[LAK on r2SCAN geometries] amorphous Ga-Zn-O with Ga:Zn = 5:1, Ga atom (bonded to 4 O; 3.00 Å from the defect) at an O vacancy holding two H (charge 0; as two H on metals; the missing O was bonded to 2 Ga and 1 Zn; nearest metals Ga at 1.7 Å, Ga at 1.9 Å, Zn at 2.0 Å, Ga at 3.0 Å and Ga at 3.2 Å) (remark: such values missed their lab check; a learned potential made the glass): ⁷¹Ga C_Q = 14.0 MHz
[hybrid DFT (HSE06)] aluminum nitride (AlN), S–Zn complex (S_N–Zn_Al), charge +1, spin 1/2, about Cs symmetry, nucleus: Al with 4 N at 1.87 to 1.91 Å, 1.91 Å from the atom with the most spin, mean of 2 alike: ²⁷Al quadrupolar coupling constant = 5.50 MHz, EFG asymmetry (Vxx − Vyy)/Vzz = 0.35, net unpaired spin inside the atomic Voronoi polyhedron = -0.003 electrons, PAW-sphere s spin population of the atom = -0.003 electrons, atomic p spin population ρp (PAW sphere) = -0.004 electrons, d-orbital spin population in the atom's PAW sphere = 0.004 electrons
[hybrid DFT (HSE06)] ceria (CeO2) in Fm-3m, Gd on Ce's site, with the pure elements as reservoirs (remark: a hybrid suits this metal reservoir poorly; the guest's 4f shell is frozen; not checked against measurements): formation energy for EF in the middle of the band gap = 2.05 eV, q minimizing the formation energy E_f(q) at EF = Eg/2 above the VBM = -1 e, defect formation energy at the valence band maximum (q = +3) = 0.37 eV, defect formation energy at the valence band maximum (q = +2) = 0.68 eV, defect formation energy at the valence band maximum (q = +1) = 1.69 eV, defect formation energy at the valence band maximum (q = -1) = 3.87 eV
[optB88-vdW//rev-vdW-DF2] the reaction Al(Me-amd)* → Al* + Me-amd* on Al/Ru-terminated RuAl(110), Me-amd: N,N'-dimethylacetamidinate (remark: this method puts whole depositions too far uphill): reaction energy with each species adsorbed separately = 0.31 eV
[harmonic transition-state theory on RPBE//rev-vdW-DF2] reaction Al(Me-amd)(C2H5)2* → Al(Me-amd)(C2H5)* + C2H5* on Al-terminated Ni2Al3(10-11), Me-amd: N,N'-dimethylacetamidinate (remark: further bonds break past the saddle): log10 of the forward rate coefficient in s⁻¹ at 200 °C = 6.6, log10 of the forward rate coefficient in s⁻¹ at 300 °C = 7.9, log10 of the forward rate coefficient in s⁻¹ at 400 °C = 8.8, lg(k_rev/s⁻¹) at 300 °C, site-normalised, unit coverages = -1.7, log10 of the reactive sticking probability at 300 °C = -11.2
[r2SCAN ΔSCF on r2SCAN+rVV10 geometries] a-Si₃N₄ with 4.3 NH₂/nm² and 4.3 NH/nm², C atom (in C6H18HfN3; bonded to 3 H and N; one of 6 alike) of the adsorbed product of the step N-H* + Hf(NMe2)4 → N-Hf(NMe2)3* + HNMe2, adsorbed at an areal density of 0.86/nm² (remark: not checked against measurements; one small patch, and a learned potential made the glass; the surface is metastable, as it has a lower form; the product may have lower forms): C 1s CLS referenced to C bonded to 3 H and N in free Hf(NMe2)4, average of 8 like atoms = -1.00 eV, ground-state (initial-state) contribution to the C 1s binding-energy shift relative to C bonded to 3 H and N in gaseous Hf(NMe2)4, averaged over 8 such atoms = -0.16 eV, relaxation part of the C 1s core-level binding-energy shift relative to C with 3 H and N neighbors in isolated gas-phase tetrakis(dimethylamino)hafnium, averaged over 8 such atoms = -0.84 eV
[HSE06+D3(BJ)//r2SCAN+rVV10] isolated Na adatom on a 1T-PtS₂ monolayer (remark: the same calculation in r2SCAN+rVV10 missed its lab check on metal adatoms; the program warned about an electronic state; may depend on the cell and k-mesh): energy of adsorption from the free atom (negative for stable adsorption) = -1.814 eV
[DFT-PBEsol] α-cristobalite SiO2(101) with 4.9 NH2 per nm², band of the Si-N stretch of NH2 bonded to Si (one mode per cell) at the reacting site before the step N-H* + SiMe3(NMe2) → N-SiMe3* + HNMe2, 1.6 nm² cell (remark: not checked against measurements; one of several forms of this termination; rough, from few k-points): IIR per cell (in-plane, x + y) = 38 km/mol
[rev-vdW-DF2] cleavage of Si₂H₆* to 2 SiH₃* on Ni/Si-terminated NiSi(111) at 2.6 PF₃ nm⁻² precoverage, lateral cell area: 1.16 nm² (remark: this method missed its lab check on clean surfaces' barriers; the surface itself rearranges; the layer rearranges into a higher form than its reference, and a lower one may exist; it binds differently on the clean surface): ΔΔE_TS (covered − clean, each vs. gas phase) = 0.18 eV
[LAK on r2SCAN geometries] amorphous In-Ga-O with In:Ga = 1:2, Ga atom (with a share of the trapped electrons; neighbours O at 1.91, 1.98, 2.08 and 2.10 Å; nearest metal In at 2.75 Å; 1.63 Å from the defect) at an O vacancy holding one H (charge -1; as H on metal; the missing O was bonded to 1 In and 2 Ga; nearest metals Ga at 1.6 Å, In at 1.7 Å, Ga at 2.1 Å, Ga at 3.2 Å and Ga at 3.8 Å) (remark: such values missed their lab check; a learned potential made the glass; metals trap two of the electrons, and in HSE06 such forms are almost never as stable as charge +1; the sign means little, as η is near 1): ⁷¹Ga C_Q = -14.6 MHz, electric-field-gradient (EFG) asymmetry η = 0.80
[RPBE at r2SCAN's lattice] zincblende silicon carbide, N in an interstitial position, 3C polytype, charge 0, C2v symmetry, local vibrational mode: the 2nd highest of 4, mostly of atoms other than the defect's N: ω_harm = 1031 cm-1
[DD-RSH-CAM] cubic La2O3 in Ia-3, Hf on La's site, on the 8a site with 6 O neighbours at a mean 2.45 Å (remark: this method missed its lab check): q_min (lowest stable charge state) = 0.00 e
[DFT (r2SCAN)] gallium nitride (GaN), O–H complex (O_N–Hᵢ), M_tot = 1 μ_B at q = +1, M_tot = 0 μ_B at q = 0, metastable state at q = 0 (remark: one charge is never the lowest (negative U); the pair isn't bound at some charges; one charge would lose its carrier to a band; this method missed its lab check): ε(+/0) − Ev = 2.43 eV, Ec − ε(+/0) = -0.07 eV
[harmonic transition-state theory on rev-vdW-DF2] I elimination from SiI₂OC(CH₃)(CHC(CH₃)(O))* on Sc/Si-terminated ScSi(010), lattice axes ordered c < a < b, yielding SiIOC(CH₃)(CHC(CH₃)(O))* + I* (remark: this method missed its lab check on barriers; further bonds break past the saddle): log10 of the forward rate coefficient in s⁻¹ at 200 °C = 11.2, log10 of the forward rate coefficient in s⁻¹ at 300 °C = 11.5, log10 of the forward rate coefficient in s⁻¹ at 400 °C = 11.7, lg(k_rev/s⁻¹) at 300 °C, site-normalised, unit coverages = 1.4
[HSE06-D3(BJ)//r2SCAN+rVV10 with a ωB97M-V cluster correction] Cl-passivated Si(111), reaction GeH2(g) + Cl* → GeH2Cl* (insertion in a surface bond) at a surface Si atom, lateral cell size 1.15 nm² (remark: not checked against measurements; the saddle covers only part of the step; the saddle may be that of another motion): E_act (adsorbed reactants → TS) = 0.34 eV, ΔE‡ relative to separated reactants = 0.05 eV, barrier ΔE‡ to the back reaction = 1.63 eV, overall reaction barrier, taken as the largest uphill energy difference from any earlier to any later state = 0.34 eV
[LDA on r2SCAN+rVV10 geometries] polar o-phase (Pca21) HfO₂ (001) film with 6 layers of metal ions and vacuum on both sides, 3 H₂O added per 26 Å² cell on each of the two surfaces, polar c axis, (+) and (−) faces those of the as-cut slab (remark: not checked against measurements; the film left that phase as it relaxed, and what it became depends on the search; some molecules are loosely bound and turn easily; sensitive to the arrangement of H): vacuum-level shift on going from the negatively to the positively polarised face = 0.88 eV
[PBE0-D3(BJ)//ωB97X-D3(BJ)] gas-phase dissociative ionization e⁻ + Ge(SMe)4 → Ge(SMe)3 + SMe⁺ (rearranged) + 2 e⁻ (remark: not checked against measurements): thermochemical threshold at 0 K = 11.04 eV
[CCSD(T)//ωB97X-D3(BJ)] gas-phase dissociative electron attachment e⁻ + BMe2(OSiMe3) → BMe(OSiMe3)⁻ (rearranged) + CH3 (remark: not checked against measurements): thermochemical threshold at 0 K = 3.02 eV
[RPBE] in-plane Pt diffusion at the Cu(111)/TiN(111) coincidence interface (Ti-terminated TiN), 4:3 heterointerface supercell, azimuthal angle 30°, misfit strain of -2.4% and -2.4% accommodated in TiN (remark: the same calculation in r2SCAN missed its lab check; an idealized interface): segregation energy relative to the most stable site in bulk Cu (negative = favourable) = -0.47 eV
[DFT (r2SCAN)] HZO (HfZrO₄) in Pc, vacancy–H complex (V_O–Hᵢ), O site, CN = 2 Hf + 1 Zr, ⟨d⟩ = 2.11 Å, M = 0 μB (q = +3) and 1 μB (q = +2) (remark: one charge is never the lowest (negative U); the pair isn't bound at some charges; from an extrapolated curve; such barriers missed their lab check, and real ones can be far lower): height of the crossing point above the initial-state minimum in the configuration coordinate diagram, electron capture at q = +3 = 0.07 eV
[r2SCAN+rVV10] shorted metal-ferroelectric-metal structure of Pca2_1 Hf₀.₅Zr₀.₅O₂(001) with Ti-terminated TiN(111) as top and bottom electrodes, 8 cation planes (ordered alloy), rock-salt TiN under strain to fit the film, abrupt single-domain interfaces, polarization taken relative to cubic fluorite, Ru for the metal of the electrode's first plane at the top interface, polarized away from the top interface (remark: not checked against measurements; the film became distorted at an interface): out-of-plane polarization at the film center normalized to the bulk value = 82 %
[optB88-vdW//rev-vdW-DF2] reaction CH₂C(O)CHC(CH₂)O* + O* → CH₂C(O)CHC(CH)O* + OH* on the Ir(100) surface (remark: the same calculation in rev-vdW-DF2 missed its lab check): transition-state energy relative to the separately adsorbed reactants = 1.18 eV
[r2SCAN on HSE06 geometries] monoclinic zirconia, Nb–Sr complex (Nb_Zr–Sr_Zr), charge 0, spin 1/2, about C1 symmetry, nucleus: Zr with 7 O at 1.98 to 2.49 Å, 2.1 Å from the atom with the most spin (remark: this charge is never the stable one; the isotropic part is numerically unsure by about 3 MHz; the isotropic part lacks core polarization; in a test radical the isotropic part was over 25% off the all-electron value): ⁹¹Zr isotropic hyperfine coupling constant = 12.5 MHz
[PBEsol (partly with r2SCAN force constants) + T-matrix and Boltzmann transport] alpha-alumina in R3̄c, Bi replacing Al, q = +2, defect density 1×10²⁰ cm⁻³, RTA at 300 K, without phonon-carrier scattering (remark: the same calculation in r2SCAN missed its lab check on dopants that give free carriers; the defect's scattering is probably a little low; may not be converged in the phonon mesh): 50% accumulation frequency of the lattice thermal conductivity = 5.4 THz, mean free path below which phonons carry 50% of the heat = 24 nm
[r2SCAN-D4/SMD//B3LYP-D4 with no outer waters] aqueous conversion of [Sc(C4H5O6)(H2O)6]²⁺ (dodecahedral, singlet, ligand bound by 1 alcohol OH and 1 carboxyl O, protonated at alcohol O, carboxyl O and coordinated alcohol O) to [Sc(C4H5O6)(H2O)5]²⁺ (square antiprismatic, singlet, ligand bound by 1 alcohol OH and 2 carboxyl O, protonated at alcohol O, carboxyl O and coordinated alcohol O), balanced by liquid water; ligand, in any protonation state: L-tartrate (remark: not checked against measurements): standard Gibbs energy difference (products − reactants) at 25 °C = 1.2 kJ mol⁻¹
[PBEsol ΔSCF on r2SCAN+rVV10 geometries] hydroxylated anatase TiO2(001), with 4.7 terminal OH per nm², O atom (bonded to H and C; accepting an H bond from O, donating 2 H bonds to O) of intact adsorbed acetylacetone (enol), coverage 0.78 per nm² (remark: not checked against measurements; the real surface's full reconstruction is left out): ΔBE of O 1s with respect to O bonded to H and C in isolated gas-phase acetylacetone = 0.26 eV
[DFT (r2SCAN)] InSb:Sn (F-43m, N_Sn = 2.3×10²⁰ cm⁻³, 1.56% of In sites), periodic impurity array (q = 0), undoped r2SCAN+rVV10 latt. params., w/o SOC (remark: the same calculation in HSE06 missed its lab check): increase in the optical gap ΔEg,opt (undoped host, rigid bands, equal electron density) = 0.889 eV, optical effective mass for the same electron doping modeled by a rigid Fermi-level shift in the undoped host = 0.161 m_e, ħω_p (unscreened, undoped host in the RBA, equal electron density) = 1.39 eV
[RPBE//r2SCAN+rVV10] pristine RuO₂(110) surface, etch step NF3(g) → F (on 1 Ru) + NF2 (on 1 Ru) (NF3 breaking its N-F bond), A = 1.18 nm² per surface cell (remark: not checked against measurements; its electronic state is in doubt; r2SCAN+rVV10's magnetism here may be an artefact): pre-reaction adsorption energy, negative for a bound state = 0.11 eV, energy of the product relative to the separated reactants = -1.60 eV
[r2SCAN+rVV10] pristine Mo(110), band of the C-C stretch of CH bonded to two C and Ru (mixed with the bend of CH bonded to two C and Ru; the higher in wavenumber of 2 such; 2 modes per cell) at the reacting site after the step RuCp2 → Ru(C5H5)* + C5H5*, A_cell = 1.1 nm² (remark: the product may have lower forms): ⟨d⟩ of the stretching bonds = 1.424 Å, k∥ (Cartesian, interatomic, along the bond) = 28.0 eV/Å², contrib. of named motion to band = 79 %
[PBE0-D3(BJ)//ωB97X-D3(BJ)] gas-phase dissociative ionization e⁻ + Co(NH2)(iPr-amd) → Co(NH2)⁺ + iPr-amd + 2 e⁻, iPr-amd: N,N'-diisopropylacetamidinato (remark: not checked against measurements): thermochemical threshold at 0 K = 11.12 eV
[RPBE on r2SCAN geometries] Nb on Cu's site in amorphous Cu50Zr50, mean over sites (remark: not checked against measurements; a learned potential made the glass): substitutional formation energy referenced to bulk Nb and bulk Cu = 1.02 eV
[HISS] H interstitial near the Ge(001) interface with HfO₂, 3.9 Å into the Ge from interface 1, the upper (001) face of Ge against HfO2, bonded to 1 Ge at charge +1, bonded to 1 Ge at charge -1, Fermi level at the VBM of Ge, against H2 molecules (remark: one site in one model; its depth differs with its charge; not checked against measurements): formation energy of the defect with charge q = -1 = 2.16 eV